C vacancy near the interface of SiO2 on 4H-SiC(11-20), 2.2 Å into the 4H-SiC from interface 2, at a site bonded to 4 Si
functional: TASK
remark: one site in one model; one charge is only metastable; the defect moves or rebonds away from this site; the same calculation in HSE06 missed its lab check
transition level above valence band of 4H-SiC (+2/+1): -0.64 eV
transition level above valence band of 4H-SiC (0/-2): 3.01 eV